Q: What does DFT-r2SCAN give for a Si dangling bond (backed by two Si and one Ge, a centre of the Pb family) near the interface of SiO2 on Si0.75Ge0.25(001) pseudomorphic to Si (0.9 Å into the Si0.75Ge0.25 from interface 1, total charge 0, reaction: Si• + NH3 → Si-NH2 + H) (remark: one path at one site in one model; the bonds that change differ from those named; the released atom ends up bonded, not free; may include a change elsewhere in the stack; not checked against measurements)?
A: The apparent activation energy relative to the separated neutral dangling bond and gas-phase NH3 is 0.62 eV.